Computed values

formula  symmetry  system  theory  QTAIM atomic charge q(H) [e]  Bader atomic volume of hydrogen [Å3]
Ti5Si3  P63/mcm  H migration by the interstitial mechanism, at the highest saddle for diffusion in three dimensions, H next to 2 Si and 4 Ti  r²SCAN  -0.75  4.9